Computed values

* Cs2Sn2O3 in Pnma: r²SCAN+rVV10 hole effective mass along the c axis 2.5 mₑ, hole effective mass along [100] 3.2 mₑ, b-axis hole mass m$_{h}$,b 6.7 mₑ
* Ti$_{3}$NiRu$_{2}$ in No. 123: r2SCAN average Bader charge of Ti 1.40 e, average Bader charge of Ni -1.22 e, average Bader charge of Ru -1.49 e